aqueous [Cr(C2H6O7P2)(H2O)4]⁺ (octahedral, quartet, ligand bound by 2 phosphoryl O, protonated at alcohol O and phosphoryl O ×2; ligand, in any protonation state: 1-hydroxyethane-1,1-diphosphonate) was studied in B3LYP-D4/C-PCM with 12 explicit outer waters, where its mean bond length from Cr to the ligand's phosphoryl O equals 1.951 Å, its mean bond length from Cr to water equals 2.010 Å, its number of hydrogen bonds donated to the outer waters equals 10 and its number of hydrogen bonds accepted from the outer waters equals 7.